First-principles data

gas-phase dissociative ionization e⁻ + NHEt → MeCH=NH + H⁺ + 2 e⁻, parent molecule: ethylaminyl radical by CCSD(T)//ωB97X-D3(BJ) (remark: not checked against measurements) -> thermochemical threshold at 0 K 14.69 eV
capture of a free electron by vapor-phase WF(OH) with dissociation to WF⁻ + OH by B2GP-PLYP-D3(BJ)//ωB97X-D3(BJ) (remark: not checked against measurements; a ground state's spin is unsure) -> thermochemical threshold at 0 K 4.35 eV